Calculated properties

r²SCAN+rVV10 predicts that TlBi2Se4 (R-3m) has a crystallographic density D_x of 7.89 g/cc, an energy relative to competing phases of 65 meV per atom, an atomization energy per atom of 2.99 eV atom⁻¹ and a N(E_F) of 0.75 per eV per atom.